Simulation summary

We ran r²SCAN+rVV10 on a surface Ru atom (bonded to H, 6 Al and 4 Ru, and to C and Ru of the adsorbate; 0.1 Å above the adsorbate-free surface's top heavy atom) beside intact adsorbed Ru(EtCp)2 on clean RuAl(110) slab (surface coverage 1.00 nm⁻²) (remark: partly dissociated, with a bond stretched by over 18%; at best metastable, as a reacted form is lower) and found that its bond length from surface Ru to adsorbate Ru is 2.89 Å.